Crystal & Space group & Functional & Formation energy [eV atom⁻¹] \\
\hline
FH$_3$K$_4$ & I4/mmm & DFT-PBEsol & -0.84 \\
B$_5$CZr$_6$ & P4/mmm & r²SCAN+rVV10 & -0.55 \\
Cs2NaAsBr6 & Fm-3m & r²SCAN-L & -1.46 \\
Ba2AgN & R3m & DFT-r2SCAN & -0.45 \\